First-principles data

At the DFT-LDA level, a (100)-oriented surface of orthorhombic Ni3Ge (Pmmn, no. 59) (slab thickness = 8.1 Å) (remark: doubtful: it includes the strain energy of another functional's geometry) shows a surface energy per unit area of 2.11 J/m^2.